amorphous InGaZnO$_4$, O atom (bonded to 3 Ga; 2.53 Å from the defect) at an O vacancy holding one H (charge +1; as H on metal; the missing O was bonded to 1 In, 1 Ga and 1 Zn; nearest metals Zn at 1.9 Å, Ga at 2.0 Å, In at 2.2 Å, Ga at 2.6 Å and Ga at 2.9 Å); HSE06 on r2SCAN geometries (remark: such values missed their lab check; a learned potential made the glass); oxygen-17 quadrupolar coupling C_Q: 6.63 MHz